{"formula": "Ni2Ga2O5", "sg": "Cmcm", "xc": "r2SCAN+U", "maximum local moment m_max [μ_B]": 1.69, "saturation magnetization [T]": 0.00, "ferromagnetic stabilization energy relative to the lowest competing magnetic order [meV per magnetic atom]": -50}
{"formula": "Fe7Co8In", "sg": "Pm-3m", "xc": "r²SCAN", "magnetic moment per atom [μ_B/atom]": 2.2}
{"formula": "Ga7Al4As11", "sg": "R3m", "xc": "HSE", "calculated minimum direct band gap [eV]": 1.60}
{"formula": "SnReCl6", "sg": "P-3", "xc": "r2SCAN+rVV10", "mass density [g/cm^3]": 3.90, "signed distance to the hull of all other phases (positive above) [meV per atom]": 28, "cohesion energy [eV/atom]": 3.45}
{"formula": "PtIn2Se5", "sg": "C2/m", "xc": "r2SCAN+rVV10", "mass density [g/cm^3]": 6.81, "signed distance to the hull of all other phases (positive above) [meV per atom]": 39, "cohesion energy [eV/atom]": 3.66}
{"formula": "VPdGe", "sg": "I-4m2", "case": "double counting: fixed, bands: r2scan, kelvin: 600", "xc": "r2SCAN+DMFT at 600 K with a fixed double counting", "share of the density of states projected onto magnetic ions at the poorer gap edge in dynamical mean-field theory (0 if there is no gap or a wide band sets it) [%]": 0.00}
{"formula": "BaMgO2", "sg": "P3121", "xc": "derived from diffusion Monte Carlo on cohesion (with LDA's fixed nodes) and from the RPA on formation and cohesion (on r2SCAN's orbitals)", "RPA underbinding in the cohesive energy [eV/atom]": 0.12}
{"formula": "FeCo3Al4", "sg": "P4/mmm", "xc": "r²SCAN", "mass density [g/cm^3]": 6.12, "signed distance to the hull of all other phases (positive above) [meV per atom]": 24, "cohesion energy [eV/atom]": 4.59, "D(EF) [per eV per atom]": 0.31}
{"formula": "MgNb", "sg": "Pm-3m", "xc": "r²SCAN", "calculated band gap [eV]": 0.0}
{"formula": "Fe2NbSb", "sg": "P-4m2", "xc": "r2SCAN+rVV10", "remark": "the magnetic order is undecided", "magnetic moment per atom [μ_B/atom]": 0.7}
{"formula": "Mo7B2", "sg": "Cmmm", "xc": "r²SCAN", "mass density [g/cm^3]": 9.62, "signed distance to the hull of all other phases (positive above) [meV per atom]": 23, "cohesion energy [eV/atom]": 5.97, "D(EF) [per eV per atom]": 0.59}
{"formula": "TiTl2", "sg": "P-3m1", "xc": "optB86b-vdW", "volume [Å^3/atom]": 23}
{"formula": "WCu3", "sg": "P-1", "xc": "r²SCAN", "E_f [eV/atom]": 0.1}
{"formula": "HoOCl", "sg": "R-3m", "xc": "r2SCAN+rVV10", "modulus of rigidity (G) [GPa]": 24, "elastic modulus [GPa]": 60}
{"formula": "NaSnSiN3", "sg": "Cc", "case": "no spin", "xc": "r2SCAN+rVV10", "calculated band gap [eV]": 2.4}
{"formula": "CuSe", "sg": "P-3m1", "xc": "r²SCAN", "modulus of rigidity (G) [GPa]": 23.4, "elastic modulus [GPa]": 63.5}
{"formula": "CoV2O4", "sg": "I41/amd", "xc": "r2SCAN+U", "modulus of rigidity (G) [GPa]": 68, "elastic modulus [GPa]": 182}
{"formula": "CrNb9O6", "sg": "P4mm", "xc": "r²SCAN", "mass density [g/cm^3]": 7.37, "cohesion energy [eV/atom]": 6.45, "D(EF) [per eV per atom]": 0.513}
{"formula": "(O2)Al2F8", "sg": "I41", "xc": "r2SCAN+rVV10", "magnetic moment per atom [μ_B/atom]": 0.0}
{"formula": "wurtzite CdTe", "sg": "P63mc", "xc": "r²SCAN", "magnetic moment per atom [μ_B/atom]": 0.0}
{"formula": "CaMnAl2O6", "sg": "C2/m", "xc": "r2SCAN+U", "maximum local moment m_max [μ_B]": 2.64, "saturation magnetization [T]": 0.00, "ferromagnetic stabilization energy relative to the lowest competing magnetic order [meV per magnetic atom]": -1}
{"formula": "AlSnTaO6", "sg": "Pnc2", "xc": "r2SCAN+rVV10", "magnetic moment per atom [μ_B/atom]": 0.0}
{"formula": "LaPtNbO6", "sg": "P21/c", "xc": "HSE", "calculated minimum direct band gap [eV]": 3.08, "mass density [g/cm^3]": 7.57}
{"formula": "coesite (SiO2)", "xc": "an optimally tuned hybrid (PBE-based)", "offset of the lowest direct gap above the band gap, calculated with the optimally tuned hybrid [eV]": 0.20, "tuned fraction of short-range exact exchange [%]": 39.5, "Wannier spread Ω of the orbital used for tuning [Å²]": 1.36}